Calculated properties

According to WC, Pd2AgZn in P4/mmm has a density of states within about 0.2 eV of the Fermi level of 0.249 states/eV per atom and a mean Fermi velocity of 9.146 10⁵ m/s.